tetragonal AlHf4P [P4/mcc, #124] (spin-orbit: if heavy) was studied in the Boltzmann equation for a metal (on r²SCAN's electron-phonon coupling, with PBEsol's spin-orbit correction), where its phonon-limited resistivity at 300 K equals 36.16 μΩ cm, its phonon-limited resistivity at 300 K along the best direction in r2SCAN, with any correction for spin-orbit coupling equals 22.73 μΩ cm, its ratio of the highest to the lowest resistivity by direction in r2SCAN, with any correction for spin-orbit coupling equals 2.26, its mean free path of electrons at 300 K in r2SCAN, with any correction for spin-orbit coupling equals 7.3 nm, its Drude lifetime of the electrons at 300 K in r2SCAN, with any correction for spin-orbit coupling equals 13.4 fs and its resistivity at 300 K of a square wire 8 nm wide in r2SCAN, with any correction for spin-orbit coupling equals 31.2 μΩ cm.

trigonal GaCoMn [P-3m1, #164] was studied in phonons alone in PBEsol, with the spins held in order, at 300 K (remark: relaxed again into space group P3m1), where its phonon-limited resistivity at 300 K equals 212.75 μΩ cm and its phonon-limited mean free path of electrons at 300 K equals 1.2 nm.

Within phonons alone in r²SCAN, at 300 K, tetragonal AlNi2Si3 [P-4m2, #115] (spin-orbit: if heavy) is found to have a phonon-limited resistivity at 300 K of 5.48 μΩ cm and a mean free path of electrons at 300 K of 28.0 nm.

Within phonons alone in PBEsol, with the spins held in order, at 300 K, cubic Ni4H [Pm-3m, #221] is found to have a phonon-limited resistivity at 300 K of 4.70 μΩ cm and a phonon-limited mean free path of electrons at 300 K of 27.92 nm.

Within the Boltzmann equation for a metal (on r²SCAN's electron-phonon coupling, with PBEsol's spin-orbit correction), La2Pd6Sb [R-3m] (spin-orbit: if heavy) is found to have a phonon-limited resistivity at 300 K of 56.28 μΩ cm, a phonon-limited resistivity at 300 K along the best direction in r2SCAN, with any correction for spin-orbit coupling of 42.41 μΩ cm, a ratio of the highest to the lowest resistivity by direction in r2SCAN, with any correction for spin-orbit coupling of 1.59, a mean free path of electrons at 300 K in r2SCAN, with any correction for spin-orbit coupling of 3.8 nm, a Drude lifetime of the electrons at 300 K in r2SCAN, with any correction for spin-orbit coupling of 7.9 fs and a resistivity at 300 K of a square wire 8 nm wide in r2SCAN, with any correction for spin-orbit coupling of 61.5 μΩ cm.

monoclinic Y3AsSe2 [C2/m, #12] (spin-orbit: if heavy) was studied in phonons alone in r²SCAN, at 300 K, where its phonon-limited resistivity at 300 K equals 23.77 μΩ cm and its mean free path of electrons at 300 K in r2SCAN, with any correction for spin-orbit coupling equals 7.3 nm.

tetragonal La4ON2 [I4/mmm, #139] (spin-orbit: if heavy) was studied in phonons alone in r²SCAN, at 300 K, where its phonon-limited resistivity at 300 K equals 38.76 μΩ cm and its mean free path of electrons at 300 K in r2SCAN, with any correction for spin-orbit coupling equals 4.2 nm.

monoclinic TiSc4N5 [C2/m, #12] (spin-orbit: if heavy) was studied in phonons alone in r²SCAN, at 300 K, where its phonon-limited resistivity at 300 K equals 18.54 μΩ cm and its mean free path of electrons at 300 K in r2SCAN, with any correction for spin-orbit coupling equals 12.6 nm.

Within phonons alone in r²SCAN, at 300 K, Li4CuGa3 [R3m] (spin-orbit: if heavy) is found to have a phonon-limited resistivity at 300 K of 9.30 μΩ cm and a mean free path of electrons at 300 K in r2SCAN, with any correction for spin-orbit coupling of 13.1 nm.

Within phonons alone in r²SCAN, at 300 K, Li5MgIn2 [R-3m] (spin-orbit: if heavy) is found to have a phonon-limited resistivity at 300 K of 11.26 μΩ cm and a mean free path of electrons at 300 K in r2SCAN, with any correction for spin-orbit coupling of 10.6 nm.

Within the Boltzmann equation for a metal (on r²SCAN's electron-phonon coupling, with PBEsol's spin-orbit correction), tetragonal IrTiZr [I4mm, #107] (spin-orbit: if heavy) is found to have a phonon-limited resistivity at 300 K of 18.50 μΩ cm, a phonon-limited resistivity at 300 K along the best direction in r2SCAN, with any correction for spin-orbit coupling of 16.18 μΩ cm, a ratio of the highest to the lowest resistivity by direction in r2SCAN, with any correction for spin-orbit coupling of 1.60, a mean free path of electrons at 300 K in r2SCAN, with any correction for spin-orbit coupling of 8.8 nm, a Drude lifetime of the electrons at 300 K in r2SCAN, with any correction for spin-orbit coupling of 17.6 fs and a resistivity at 300 K of a square wire 8 nm wide in r2SCAN, with any correction for spin-orbit coupling of 34.2 μΩ cm.

Within phonons alone in r²SCAN, at 300 K, rhombohedral Zr8N5 [R-3m, #166] (spin-orbit: if heavy) is found to have a phonon-limited resistivity at 300 K of 51.20 μΩ cm and a mean free path of electrons at 300 K in r2SCAN, with any correction for spin-orbit coupling of 3.2 nm.

Within the Boltzmann equation for a metal (on r²SCAN's electron-phonon coupling, with PBEsol's spin-orbit correction), rhombohedral Mo2Hf2C3 [R-3m, #166] (spin-orbit: if heavy) is found to have a phonon-limited resistivity at 300 K of 29.78 μΩ cm, a phonon-limited resistivity at 300 K along the best direction in r2SCAN, with any correction for spin-orbit coupling of 29.10 μΩ cm, a ratio of the highest to the lowest resistivity by direction in r2SCAN, with any correction for spin-orbit coupling of 1.07, a mean free path of electrons at 300 K in r2SCAN, with any correction for spin-orbit coupling of 4.1 nm, a Drude lifetime of the electrons at 300 K in r2SCAN, with any correction for spin-orbit coupling of 6.8 fs and a resistivity at 300 K of a square wire 8 nm wide in r2SCAN, with any correction for spin-orbit coupling of 41.1 μΩ cm.

Within phonons alone in r²SCAN, at 300 K, orthorhombic TiSc2N3 [Immm, #71] (spin-orbit: if heavy) is found to have a phonon-limited resistivity at 300 K of 17.35 μΩ cm and a mean free path of electrons at 300 K in r2SCAN, with any correction for spin-orbit coupling of 8.0 nm.

Within the Boltzmann equation for a metal (on r²SCAN's electron-phonon coupling, with PBEsol's spin-orbit correction), tetragonal Ru2Hf3 [I4/mmm, #139] (spin-orbit: if heavy) is found to have a phonon-limited resistivity at 300 K of 18.85 μΩ cm, a phonon-limited resistivity at 300 K along the best direction in r2SCAN, with any correction for spin-orbit coupling of 13.44 μΩ cm, a ratio of the highest to the lowest resistivity by direction in r2SCAN, with any correction for spin-orbit coupling of 7.17, a mean free path of electrons at 300 K in r2SCAN, with any correction for spin-orbit coupling of 11.0 nm, a Drude lifetime of the electrons at 300 K in r2SCAN, with any correction for spin-orbit coupling of 20.8 fs and a resistivity at 300 K of a square wire 8 nm wide in r2SCAN, with any correction for spin-orbit coupling of 26.0 μΩ cm.

trigonal Hf6ON2 [P-31m, #162] (spin-orbit: if heavy) was studied in the Boltzmann equation for a metal (on r²SCAN's electron-phonon coupling, with PBEsol's spin-orbit correction), where its phonon-limited resistivity at 300 K equals 45.56 μΩ cm, its phonon-limited resistivity at 300 K along the best direction in r2SCAN, with any correction for spin-orbit coupling equals 30.38 μΩ cm, its ratio of the highest to the lowest resistivity by direction in r2SCAN, with any correction for spin-orbit coupling equals 2.00, its mean free path of electrons at 300 K in r2SCAN, with any correction for spin-orbit coupling equals 4.6 nm, its Drude lifetime of the electrons at 300 K in r2SCAN, with any correction for spin-orbit coupling equals 10.0 fs and its resistivity at 300 K of a square wire 8 nm wide in r2SCAN, with any correction for spin-orbit coupling equals 41.1 μΩ cm.

cubic Ir3Fe13 [Pm-3m, #221] was studied in phonons alone in PBEsol, with the spins held in order, at 300 K, where its phonon-limited resistivity at 300 K equals 15.91 μΩ cm and its phonon-limited mean free path of electrons at 300 K equals 7.3 nm.

Within the Boltzmann equation for a metal (on r²SCAN's electron-phonon coupling, with PBEsol's spin-orbit correction), tetragonal Ga2ZnTa [P4/mmm, #123] (spin-orbit: if heavy) is found to have a phonon-limited resistivity at 300 K of 25.47 μΩ cm, a phonon-limited resistivity at 300 K along the best direction in r2SCAN, with any correction for spin-orbit coupling of 24.69 μΩ cm, a ratio of the highest to the lowest resistivity by direction in r2SCAN, with any correction for spin-orbit coupling of 1.05, a mean free path of electrons at 300 K in r2SCAN, with any correction for spin-orbit coupling of 4.0 nm, a Drude lifetime of the electrons at 300 K in r2SCAN, with any correction for spin-orbit coupling of 4.2 fs and a resistivity at 300 K of a square wire 8 nm wide in r2SCAN, with any correction for spin-orbit coupling of 35.2 μΩ cm.

Within the Boltzmann equation for a metal (on r²SCAN's electron-phonon coupling, with PBEsol's spin-orbit correction), tetragonal TaTiN [P4/nmm, #129] (spin-orbit: if heavy) is found to have a phonon-limited resistivity at 300 K of 38.45 μΩ cm, a phonon-limited resistivity at 300 K along the best direction in r2SCAN, with any correction for spin-orbit coupling of 30.93 μΩ cm, a ratio of the highest to the lowest resistivity by direction in r2SCAN, with any correction for spin-orbit coupling of 2.42, a mean free path of electrons at 300 K in r2SCAN, with any correction for spin-orbit coupling of 5.3 nm, a Drude lifetime of the electrons at 300 K in r2SCAN, with any correction for spin-orbit coupling of 11.7 fs and a resistivity at 300 K of a square wire 8 nm wide in r2SCAN, with any correction for spin-orbit coupling of 47.9 μΩ cm.

Within phonons alone in r²SCAN, at 300 K, rhombohedral Sc2NS [R-3m, #166] (spin-orbit: if heavy) is found to have a phonon-limited resistivity at 300 K of 25.30 μΩ cm and a mean free path of electrons at 300 K in r2SCAN, with any correction for spin-orbit coupling of 6.0 nm.

rhombohedral ZrScN2 [R-3m, #166] (spin-orbit: if heavy) was studied in phonons alone in r²SCAN, at 300 K, where its phonon-limited resistivity at 300 K equals 13.28 μΩ cm and its mean free path of electrons at 300 K in r2SCAN, with any correction for spin-orbit coupling equals 8.1 nm.

FeCo2 [I4/mmm] was studied in phonons alone in PBEsol, with the spins held in order, at 300 K, where its phonon-limited resistivity at 300 K equals 2.54 μΩ cm and its phonon-limited mean free path of electrons at 300 K equals 55.2 nm.

Within phonons alone in r²SCAN, at 300 K, TiNb2C3 [P-3m1] (spin-orbit: if heavy) is found to have a phonon-limited resistivity at 300 K of 22.07 μΩ cm and a mean free path of electrons at 300 K in r2SCAN, with any correction for spin-orbit coupling of 4.4 nm.

Within phonons alone in PBEsol, with the spins held in order, at 300 K, cubic ZnNi12Fe3 [Im-3m, #229] is found to have a phonon-limited resistivity at 300 K of 2.65 μΩ cm and a phonon-limited mean free path of electrons at 300 K of 53.7 nm.